Calculated properties

A vacant F site (Va_F) in GaIn5TlO9F3 [P1] was studied in a hydrogen-like model (on r²SCAN+rVV10's band mass) (remark: a hydrogen-like estimate), where its distance of the F vacancy's deepest level from a band edge, by DD-RSH-CAM equals 0.01 eV and its defect's donor level by DD-RSH-CAM, below the conduction-band bottom equals 0.01 eV.